transition-state theory on ωB97M(2)//PBE0-D3(BJ) gives the gas-phase reaction GeMe3(NHiPr) → GeMe3(NH2) + propene (remark: not checked against measurements) a log10 of the high-pressure rate constant in s⁻¹ (200 °C) of -17.0, a log10 of the high-pressure rate constant in s⁻¹ (300 °C) of -11.7 and a log10 of the high-pressure rate constant in s⁻¹ (400 °C) of -8.0. ωB97M-V without VV10//ωB97X-D3(BJ) gives gaseous In(NHMe)3 (name: tris(methylamido)indium) a dipole moment of 1.33 D. HSE06-D3(BJ)//r2SCAN+rVV10 gives the reaction H2(g) + C2H5* → H* + C2H6(g) (exchange with a surface group; the molecule's H atom bonds to the surface group's C atom, and the rest of the molecule stays on the surface) at a surface Ga atom on otherwise clean GaN(11-20) (a neighbouring N bears H, 1.14 nm² cell) (remark: not checked against measurements) an adsorption energy before reaction (negative if bound) of -0.17 eV, a reaction energy (from the separated reactants to the separated products) of -0.03 eV, a reaction energy (from the separated reactants to the adsorbed products, before desorption) of -0.46 eV and a desorption energy of the gaseous product of 0.43 eV. RPBE predicts that an O vacancy near the o-Hf$_{0.5}$Zr$_{0.5}$O$_2$(100)/a-Al$_2$O$_3$ interface (0.0 Å into the amorphous Al2O3 from interface 1, total charge 0, reaction: among the atoms of the O vacancy + H2, a step that breaks Al-H and Al-H and forms Zr-H and Hf-H) (remark: one path at one site in one model; not checked against measurements) has an energy of the initial state relative to the neutral site alone and H2 in the gas of -0.66 eV.